{"compound": "the reaction TiF4(g) + 4 SiH2Cl2(g) → TiSi2(s) + 2 SiF2(g) + 8 HCl(g)", "method": "CCSD(T) with measured sublimation enthalpies and rev-vdW-DF2's formation energy of the solid", "ΔH_r at 298 K [eV]": 6.92}
{"compound": "reaction Ni(CH2CHCH2)Cp(g) + 16 H2O(g) → Ni(s) + 8 CO2(g) + 21 H2(g)", "method": "CCSD(T) with measured sublimation enthalpies", "ΔH_r at 298 K [eV]": 5.88}